Computed values

- Mg3CdN2O in P4/mmm, tetragonal: CHGNet 0.3.0 (machine-learned potential) GH 35.85 GPa, Young's modulus (Voigt–Reuss–Hill average) 96.79 GPa, elastic stiffness constant C11 187.5 GPa, elastic stiffness constant C12 45.94 GPa, elastic stiffness constant C13 70.50 GPa, elastic stiffness constant C33 228.8 GPa
- Mn3Sn in Pm-3n, cubic: PET-OMat-S (machine-learned potential) (remark: not the ground state) GH 22.52 GPa, Young's modulus (Voigt–Reuss–Hill average) 60.49 GPa, elastic stiffness constant C11 168.2 GPa, elastic stiffness constant C12 12.19 GPa, elastic stiffness constant C44 6.35 GPa, Poisson's ratio (Voigt–Reuss–Hill average) 0.343
- Mg2ZrCu in P4/mmm, tetragonal: SevenNet-l3i5 (machine-learned potential) GH 28.29 GPa, Young's modulus (Voigt–Reuss–Hill average) 74.43 GPa, energy relative to the I4/mmm phase 76.40 meV per atom, Poisson's ratio (Voigt–Reuss–Hill average) 0.316, polycrystalline longitudinal elastic wave velocity vl 4.822 km s⁻¹, polycrystalline transverse sound velocity 2.503 km s⁻¹
- Zr3GeP in Cmcm: PET-MAD-S 1.6 (machine-learned potential) (remark: doubtful: it relaxed to a cell whose proportions differ from the given one's by over 8%) GH 51.11 GPa, Young's modulus (Voigt–Reuss–Hill average) 133.5 GPa, Poisson's ratio (Voigt–Reuss–Hill average) 0.306, polycrystalline longitudinal elastic wave velocity vl 5.437 km s⁻¹, polycrystalline transverse sound velocity 2.873 km s⁻¹, Debye temperature ΘD from the average sound velocity 350.9 K
- C7H7IN2O in P-1, triclinic: rVV10 GH 4.78 GPa, Young's modulus (Voigt–Reuss–Hill average) 12.79 GPa, Poisson's ratio (Voigt–Reuss–Hill average) 0.338
- Ta5WCo4 in P4/mmm, tetragonal: EAM (force field) GH 45.34 GPa, Young's modulus (Voigt–Reuss–Hill average) 125.1 GPa, elastic stiffness constant C11 187.8 GPa, elastic stiffness constant C12 170.6 GPa, elastic stiffness constant C13 156.0 GPa, elastic stiffness constant C33 219.9 GPa
- Sc5Fe4Cu in P4/mmm: PET-OMat-S (machine-learned potential) GH 36.11 GPa, Young's modulus (Voigt–Reuss–Hill average) 94.52 GPa, elastic stiffness constant C11 139.3 GPa, elastic stiffness constant C12 48.47 GPa, elastic stiffness constant C13 60.41 GPa, elastic stiffness constant C33 125.1 GPa
- MgZrN2 in I41/amd: PET-MAD-S 1.6 (machine-learned potential) GH 142.2 GPa, Young's modulus (Voigt–Reuss–Hill average) 340.1 GPa, elastic stiffness constant C11 405.9 GPa, elastic stiffness constant C12 120.9 GPa, elastic stiffness constant C13 104.6 GPa, elastic stiffness constant C33 253.5 GPa
- Ga2AlAs3 in Cmc21, Cmc21 order with 33% unlike pairs: MACE-MPA-0 (machine-learned potential) GH 32.76 GPa, Young's modulus (Voigt–Reuss–Hill average) 85.31 GPa, Poisson's ratio (Voigt–Reuss–Hill average) 0.302, Vickers hardness HV from an empirical formula 4.946 GPa, polycrystalline longitudinal elastic wave velocity vl 5.022 km s⁻¹, polycrystalline transverse sound velocity 2.674 km s⁻¹
- Ge4SSeTe2 in Cmmm, orthorhombic: PET-OMAD-S (machine-learned potential) GH 30.33 GPa, Young's modulus (Voigt–Reuss–Hill average) 77.90 GPa, Poisson's ratio (Voigt–Reuss–Hill average) 0.284, polycrystalline longitudinal elastic wave velocity vl 4.136 km s⁻¹, polycrystalline transverse sound velocity 2.271 km s⁻¹, Debye temperature ΘD from the average sound velocity 264.4 K
- CaPdCl4 in I4/mcm, tetragonal: MACE-MPA-0 (machine-learned potential) GH 13.13 GPa, Young's modulus (Voigt–Reuss–Hill average) 35.17 GPa, elastic stiffness constant C11 45.19 GPa, elastic stiffness constant C12 34.78 GPa, elastic stiffness constant C13 24.41 GPa, elastic stiffness constant C33 73.96 GPa
- InCrGaF6 in C2, monoclinic: r2SCAN GH 11.30 GPa, Young's modulus (Voigt–Reuss–Hill average) 30.37 GPa, max. atomic spin moment ms 3.321 μ_B, Poisson's ratio (Voigt–Reuss–Hill average) 0.344, polycrystalline longitudinal elastic wave velocity vl 3.490 km s⁻¹, polycrystalline transverse sound velocity 1.702 km s⁻¹
- Fe2Rh3Pt2Ni in Amm2, orthorhombic: PET-OMat-S (machine-learned potential) GH 80.49 GPa, Young's modulus (Voigt–Reuss–Hill average) 203.2 GPa, Poisson's ratio (Voigt–Reuss–Hill average) 0.262, polycrystalline longitudinal elastic wave velocity vl 4.340 km s⁻¹, polycrystalline transverse sound velocity 2.463 km s⁻¹, Debye temperature ΘD from the average sound velocity 341.6 K
- Sc2YSe in R3m: PET-MAD-S 1.6 (machine-learned potential) GH 38.09 GPa, Young's modulus (Voigt–Reuss–Hill average) 93.85 GPa, elastic stiffness constant C11 106.7 GPa, elastic stiffness constant C12 35.49 GPa, elastic stiffness constant C13 32.75 GPa, elastic stiffness constant C33 110.0 GPa
- Sc2Pb3Ge in Pm: PET-OMat-S (machine-learned potential) GH 24.79 GPa, Young's modulus (Voigt–Reuss–Hill average) 64.71 GPa, Poisson's ratio (Voigt–Reuss–Hill average) 0.305, polycrystalline longitudinal elastic wave velocity vl 3.164 km s⁻¹, polycrystalline transverse sound velocity 1.676 km s⁻¹, Debye temperature ΘD from the average sound velocity 191.8 K
- PtPd5 in P-62m, hexagonal: EAM (force field) GH 56.30 GPa, Young's modulus (Voigt–Reuss–Hill average) 153.8 GPa, elastic stiffness constant C11 293.4 GPa, elastic stiffness constant C12 170.2 GPa, elastic stiffness constant C13 127.0 GPa, elastic stiffness constant C33 294.8 GPa
- BaGe2O5 in C2/m: PET-OMat-S (machine-learned potential) GH 53.46 GPa, Young's modulus (Voigt–Reuss–Hill average) 136.6 GPa, Poisson's ratio (Voigt–Reuss–Hill average) 0.278, polycrystalline longitudinal elastic wave velocity vl 5.481 km s⁻¹, polycrystalline transverse sound velocity 3.041 km s⁻¹, Debye temperature ΘD from the average sound velocity 428.7 K
- FeNiSi in P63/mmc, hexagonal: PET-OMat-S (machine-learned potential) GH 61.63 GPa, Young's modulus (Voigt–Reuss–Hill average) 166.3 GPa, elastic stiffness constant C11 289.8 GPa, elastic stiffness constant C12 178.9 GPa, elastic stiffness constant C13 101.7 GPa, elastic stiffness constant C33 317.4 GPa
- Li2UO3 in C2/m, monoclinic: SevenNet-0 (machine-learned potential) (remark: doubtful: the cell is unstable against strain in DFT) GH 22.25 GPa, Young's modulus (Voigt–Reuss–Hill average) 60.74 GPa, Poisson's ratio (Voigt–Reuss–Hill average) 0.365, polycrystalline longitudinal elastic wave velocity vl 3.897 km s⁻¹, polycrystalline transverse sound velocity 1.796 km s⁻¹, Debye temperature ΘD from the average sound velocity 262.9 K
- In2Ga2PSb3 in P-4m2, tetragonal: PET-OMat-S (machine-learned potential) GH 25.33 GPa, Young's modulus (Voigt–Reuss–Hill average) 63.96 GPa, elastic stiffness constant C11 85.22 GPa, elastic stiffness constant C12 17.29 GPa, elastic stiffness constant C13 33.10 GPa, elastic stiffness constant C33 66.98 GPa
- ZnCd4Se2Te3 in Cm: Stillinger-Weber (force field) GH 23.97 GPa, Young's modulus (Voigt–Reuss–Hill average) 61.96 GPa, Poisson's ratio (Voigt–Reuss–Hill average) 0.292, polycrystalline longitudinal elastic wave velocity vl 3.751 km s⁻¹, polycrystalline transverse sound velocity 2.031 km s⁻¹, Debye temperature ΘD from the average sound velocity 216.8 K
- C30H12S4 in P-1, triclinic: r2SCAN+D3(BJ) GH 2.44 GPa, Young's modulus (Voigt–Reuss–Hill average) 6.64 GPa, Poisson's ratio (Voigt–Reuss–Hill average) 0.363
- Ni2Co4Pd in R3m: MACE-MPA-0 (machine-learned potential) GH 96.57 GPa, Young's modulus (Voigt–Reuss–Hill average) 248.9 GPa, elastic stiffness constant C11 345.2 GPa, elastic stiffness constant C12 140.0 GPa, elastic stiffness constant C13 106.0 GPa, elastic stiffness constant C33 371.7 GPa
- RuGa in Immm: r2SCAN (remark: doubtful) GH 75.60 GPa, Young's modulus (Voigt–Reuss–Hill average) 201.7 GPa, Poisson's ratio (Voigt–Reuss–Hill average) 0.334, polycrystalline longitudinal elastic wave velocity vl 5.515 km s⁻¹, polycrystalline transverse sound velocity 2.755 km s⁻¹, Debye temperature ΘD from the average sound velocity 379.7 K
- Mn3Co3Ni4 in P3m1, trigonal: MACE-MPA-0 (machine-learned potential) GH 78.92 GPa, Young's modulus (Voigt–Reuss–Hill average) 206.1 GPa, elastic stiffness constant C11 294.3 GPa, elastic stiffness constant C12 152.0 GPa, elastic stiffness constant C13 86.99 GPa, elastic stiffness constant C33 349.6 GPa
- In4Si3GeO14 in R-3m, rhombohedral: MACE-MPA-0 (machine-learned potential) GH 87.99 GPa, Young's modulus (Voigt–Reuss–Hill average) 231.6 GPa, elastic stiffness constant C11 357.8 GPa, elastic stiffness constant C12 162.3 GPa, elastic stiffness constant C13 171.4 GPa, elastic stiffness constant C33 220.4 GPa
- Ni2InCuSn4 in P-3m1, trigonal, lattice parameters set to Ni2PdCuSn4 values: SevenNet-l3i5 (machine-learned potential) GH 22.03 GPa, Young's modulus (Voigt–Reuss–Hill average) 62.23 GPa, elastic stiffness constant C11 141.9 GPa, elastic stiffness constant C12 109.3 GPa, elastic stiffness constant C13 106.0 GPa, elastic stiffness constant C33 138.1 GPa
- Ni8Mg in I4/mmm, tetragonal: EAM (force field) GH 43.34 GPa, Young's modulus (Voigt–Reuss–Hill average) 116.3 GPa, elastic stiffness constant C11 168.4 GPa, elastic stiffness constant C12 84.06 GPa, elastic stiffness constant C13 108.4 GPa, elastic stiffness constant C33 166.7 GPa
- MgHgMn2Te4 in R3m, rhombohedral: HSE06 (remark: not the ground state) GH 13.77 GPa, Young's modulus (Voigt–Reuss–Hill average) 37.03 GPa, elastic stiffness constant C11 62.88 GPa, elastic stiffness constant C12 31.30 GPa, elastic stiffness constant C13 26.46 GPa, elastic stiffness constant C33 62.45 GPa
- ZnIn2S2TeSe in P1, triclinic: SevenNet-l3i5 (machine-learned potential) GH 15.04 GPa, Young's modulus (Voigt–Reuss–Hill average) 38.64 GPa, Poisson's ratio (Voigt–Reuss–Hill average) 0.285, polycrystalline longitudinal elastic wave velocity vl 3.257 km s⁻¹, polycrystalline transverse sound velocity 1.786 km s⁻¹, Debye temperature ΘD from the average sound velocity 194.2 K
- Ti2AuAg in I4/mmm, tetragonal: MACE-MPA-0 (machine-learned potential) GH 37.56 GPa, Young's modulus (Voigt–Reuss–Hill average) 102.4 GPa, energy relative to the Pmma phase 103.6 meV per atom, Poisson's ratio (Voigt–Reuss–Hill average) 0.363, polycrystalline longitudinal elastic wave velocity vl 4.235 km s⁻¹, polycrystalline transverse sound velocity 1.963 km s⁻¹
- Ru2CuAl6 in C2/c: MACE-MPA-0 (machine-learned potential) GH 33.36 GPa, Young's modulus (Voigt–Reuss–Hill average) 90.29 GPa, highest Gamma-point phonon wavenumber of the calculated cell 322.3 cm⁻¹, E − E(Immm ordering) 2.734 meV per atom, Poisson's ratio (Voigt–Reuss–Hill average) 0.353, polycrystalline longitudinal elastic wave velocity vl 5.586 km s⁻¹